DFT results

* Ti2AlC (0001) [P6_3/mmc] on top of NdScO3 (100) [Pnma]: r2SCAN+rVV10 shortest distance across 1.95 Å, interface dipole 2.55 eV
* P-6m2 MoP(10-10) on Fd-3m C(100): r2SCAN+rVV10 shortest distance across 1.79 Å, interface dipole 0.03 eV
* WN (0001) [P-6m2] on top of ScNbO4 (110) [P2/c]: r2SCAN+rVV10 shortest distance across 1.95 Å, interface dipole 1.69 eV
* SrTl (110) [Pm-3m] on top of AlInN2 (100) [Pmc2_1] [wurtzite (11-20)]: r2SCAN+rVV10 shortest distance across 2.31 Å, interface dipole -1.11 eV
* Cu3Al (001) [Pmmn] on top of Ga2AsP (100) [P-4m2] [zincblende (110)]: r2SCAN+rVV10 shortest distance across 2.23 Å, interface dipole 0.20 eV
* Pm-3m SmRh(110) on Fd-3m ZnFe2O4(110): r2SCAN+rVV10 shortest distance across 2.13 Å, interface dipole -1.54 eV
* Pt2B (0001) [P6_3/mmc] on top of Cu3TaSe4 (110) [P-43m]: r2SCAN+rVV10 shortest distance across 2.51 Å, interface dipole 1.21 eV
* SmRh (110) [Pm-3m] on top of Gd2Ti2O7 (110) [Fd-3m]: r2SCAN+rVV10 shortest distance across 2.25 Å, interface dipole 0.35 eV
* Cr (100) [Im-3m] on top of Si (100) [Fd-3m]: r2SCAN+rVV10 shortest distance across 2.33 Å, interface dipole -0.92 eV
* Ag (110) [Fm-3m] on top of NdScO3 (001) [Pnma]: r2SCAN+rVV10 shortest distance across 2.20 Å, interface dipole 0.44 eV
* P63/mmc Cr2AlC(0001) on Fm-3m CeO2(111): r2SCAN+rVV10 shortest distance across 1.87 Å, interface dipole 0.17 eV
* CuBr (100) [F-43m] on top of ZnCr2O4 (100) [Fd-3m]: r2SCAN+rVV10 shortest distance across 1.90 Å, interface dipole -0.54 eV